Simulation summary

Task: estimate the r2SCAN meta-GGA result for the (010) surface of TaNbGe4 (space group C2/m) (10.1 Å film).
Answer: calculated bandgap energy 0.00 eV